DFT results

According to r²SCAN, rhombohedral ordered PbSnSe0.5Te1.5 (space group R3m, #160) ((0001) in-plane biaxial strain of +0.5%) (remark: doubtful: the cells may differ in a second way, such as a distortion that only some of them made, so their differences needn't come from the stated change; without LO-TO splitting) has a top zone-centre optical mode of 137 1/cm.